{"formula": "O vacancy near the amorphous SiO₂/β-Ga₂O₃(010) interface", "case": "0.9 Å into the β-Ga2O3 from interface 1, at a site bonded to 3 Ga", "xc": "HISS", "remark": "one site in one model; a metastable level in HSE06; the same calculation in HSE06 missed its lab check", "ε(+2/+1) − E_VBM(β-Ga₂O₃) [eV]": 3.81, "ε(+1/0) − E_VBM(β-Ga₂O₃) [eV]": 3.34}